Simulation summary

HSE06 run on alpha-Al2O3 (space group R-3c), Sc on Al's site, in its lowest form at each charge (remark: the supercell may bias an open shell's anisotropy; not checked against measurements) finished: gradient of formation energy against tensile biaxial strain, (001) plane, charge +1, p-type limit (EF at VBM) = -188 meV/%, lowest slope of formation energy vs. tensile strain among defect orientations, uniaxial stress along [100], charge +1, Fermi level at the valence band maximum = -71 meV/%, max ∂E_form/∂ε for [100] uniaxial stress, tension positive, maximum taken over orientations, charge state q = +1, εF = VBM = -57 meV/%